First-principles data

LaMg11Zn intermetallic (space group C2/m) by r2SCAN -> permittivity at 633 nm (ε1) -23, permittivity at 633 nm (ε2) 20
LuAuIn intermetallic (space group P-62m) by r2SCAN -> states at Fermi level with spin-orbit coupling 0.29 per eV per atom
La4RuSb (space group P21/m) by r2SCAN -> states at the Fermi level per eV per atom of its element (La 5d) 0.82, states at the Fermi level per eV per atom of its element (La 4f) 0.083, states at the Fermi level per eV per atom of its element (Ru 4d) 0.28, states at the Fermi level per eV per atom of its element (Sb 5s) 0.012, states at the Fermi level per eV per atom of its element (Sb 5p) 0.15
BaSrZn2Ga2 intermetallic (space group P-3m1) by r2SCAN -> mean Bader basin volume (Ba) 29.8 Å³, mean Bader basin volume (Sr) 20.1 Å³, mean Bader basin volume (Zn) 24.9 Å³, mean Bader basin volume (Ga) 30.4 Å³
Cs2NaCeF6 elpasolite by r2SCAN+U -> magnetisation 0.060 T
Mn6Co5Ni intermetallic (space group Immm) by r2SCAN -> states at the Fermi level 0.68 per eV per atom
lithium uranium nitride (Li2UN2) (space group P-3m1) by r2SCAN -> net moment 0.0 μB per atom
barium niobium tungsten oxide (Ba4Nb2WO12) (space group R3m) by HSE06 -> computed band gap 4.2 eV
sodium chromium molybdenum oxide (Na3Cr2MoO6) (space group C2/m) by r2SCAN+U -> volume 11 Å³ per atom
cobalt gold telluride (Co2AuTe4) (space group Fd-3m) by HSE06 -> computed band gap 0.0 eV
LiHfCoSn intermetallic (space group F-43m) by r2SCAN -> nearest neighbours (Hf–Co) 2.69 Å, nearest neighbours (Li–Hf) 2.69 Å, nearest neighbours (Li–Sn) 2.69 Å
AcZnGeH (space group P3m1) by HSE06 -> computed least direct gap 1.64 eV, computed band gap with spin-orbit coupling 0.66 eV, computed least direct gap with spin-orbit coupling 1.58 eV